Simulation summary

[r²SCAN] Ti5SnSb2 in I4/mcm: plasma frequency ωp = 2.02 eV, vF,rms = 1.85 ×10⁵ m/s, figure of merit ρ0λ = 24.6 ×10⁻¹⁶ Ω m², minimum unscreened plasma frequency = 1.66 eV, maximum plasma frequency = 2.58 eV, ρ0λ along the best axis = 16.8 ×10⁻¹⁶ Ω m²
[r2SCAN+U+rVV10] GaVBr4 in C2/m: effective hole mass parallel to a = 0.44 m_e, b-axis hole mass mh,b = 3.4 m_e
[r²SCAN] YSc3Mg4 in P4/mmm: magnetization = 0.026 T, degree of spin polarisation at the Fermi energy = -7 %
[r²SCAN] CuCoCr4S8 in F-43m: reflectivity at 450 nm = 35 %, reflectivity at 550 nm = 31 %, reflectivity at 633 nm = 24 %, reflectivity at 650 nm = 24 %
[r²SCAN] Ba2Pd5Pt5 in Pmmm: imaginary part of the dielectric constant due to interband transitions at 3 eV = 10, imaginary part of the dielectric constant due to interband transitions at 5 eV = 5.2
[r²SCAN] Ca3Hf3MoN8 in R-3m: E_form = -1.47 eV atom⁻¹
[r²SCAN] Ni3Pt12Al in P4/mmm: Ni–Pt nearest-neighbor distance = 2.71 angstrom, smallest platinum–platinum separation d_min = 2.72 angstrom, Pt–Al nearest-neighbor distance = 2.73 angstrom
[r2SCAN+rVV10] C16H10HgN4O2 in P-1: m* of holes at 5° from the a-axis = 0.74 m_e, effective mass of holes at 12° to the b-axis = 3.4 m_e, effective mass of holes at 2° to the ab-plane normal = 42 m_e
[r²SCAN] BaRhZn3 in Pm-3m: abs. cross section per particle volume (small sphere in water, 400–700 nm) = 15 μm²/μm³, abs. cross section per particle volume (small sphere in water, 700–1350 nm) = 14 μm²/μm³
[r²SCAN] Ag2FeGeS4 in I-4: magnetic moment per atom = 0.00 μB per atom
[r²SCAN] NiPtGa6 in C2/m: E_form = -0.30 eV atom⁻¹
[r²SCAN] MgHgSnS4 in Imma: effective hole mass parallel to a = 0.55 m_e, hole effective mass along c = 0.87 m_e, b-axis hole mass mh,b = 1.8 m_e
[r2SCAN+rVV10] C13H9BF2N2S in Cc: effective electron mass in the b direction = 3.1 m_e, electron effective mass at 6° from the c axis = 3.2 m_e, electron effective mass at 6° from the normal to the bc plane = 10 m_e
[r2SCAN+rVV10] C4H2Cl2O3 in P-1: average volume per atom = 12.9 Å³/atom
[r2SCAN+rVV10] ScSnSe3 in Cmc2_1: imaginary part of the dielectric constant due to interband transitions at 3 eV = 6.3, imaginary part of the dielectric constant due to interband transitions at 5 eV = 11
[r²SCAN] Sc5Te2 in Cmcm: plasma frequency ωp = 2.39 eV, vF,rms = 2.58 ×10⁵ m/s, figure of merit ρ0λ = 24.7 ×10⁻¹⁶ Ω m², minimum unscreened plasma frequency = 1.12 eV, maximum plasma frequency = 2.91 eV, ρ0λ along the best axis = 16.8 ×10⁻¹⁶ Ω m²